When ZnS0.5Te0.5 (alloy) is measured, the band gap is 2.36 eV. Zn2STe in No. 160 was studied in PBE0@PBE, where its calculated energy band gap equals 1.9 eV.
Within PBE+D3(BJ), a two-dimensional structure of TiSnSe4 in No. 10 (layer count 2) is found to have a cleavage energy E_cl of 0.4 J/m2.
The Al_Ti defect in a sheet of titanium disulfide (with 25% aluminum) was studied in LDA (remark: doubtful), where its average DOS within approximately ±0.4 eV of the Fermi level equals 0.233 states/eV per atom.
Within HSE06@PBE, a (11-20)-oriented GeSiC2 surface in No. 160 (film thickness: 6.3 Å, termination: H) is found to have an ionisation energy of 5.5 eV.
Within LDA, the (11-20) surface of Ge3C in P3m1 (9.1 Å film) (remark: doubtful: it includes the strain energy of another functional's geometry) is found to have a specific surface energy of 0.6 J/m2.
The neutral C_i defect in AlCu in No. 166 (in the aluminum-rich limit, using a cell of 32 atoms) was studied in GGA-PBEsol (remark: doubtful: it includes the strain energy of another functional's geometry), where its defect formation energy equals 1.7 eV.
a (1 0 0)-oriented Ag3Al surface in No. 59 (4.6 Å thin film) was studied in LDA (remark: doubtful: it includes the strain energy of another functional's geometry), where its specific surface energy equals 1.3 J/m2.
As substituting for S in W2SSe3 in P3m1 (1 in 4) was studied in PBE+D3(BJ), where its lattice parameter along the a axis equals 3.261 Å, its unit-cell edge length c equals 12.49 Å, its mean distance between the dopant and its 3 nearest neighbours equals 2.533 Å and its volumetric strain based on volume per atom equals 0.071 %.